Calculated properties

Calculations on a Ga atom (neighbours O at 1.84, 1.87, 1.92, 2.07 and 2.09 Å; nearest metal Ga at 3.08 Å; 2.52 Å from the defect) at interstitial H (charge +1; as a hydroxyl; nearest metals Ga at 2.4 Å, Ga at 2.5 Å, Ga at 2.5 Å, Ga at 2.6 Å and Zn at 2.8 Å) in a-InGaZnO₄ (low density, 5.24 g/cc) with DFT-r2SCAN (remark: not checked against measurements; a learned potential made the glass; without the cell's charged background, about 0.2 eV higher per unit of positive charge; with the core hole its sign may differ) yield an initial-state Ga 1s core-level binding energy shift relative to the Ga average in the defect-free film of 0.62 eV and an initial-state ΔBE(Ga 1s) vs. the same atom without the defect of 0.45 eV.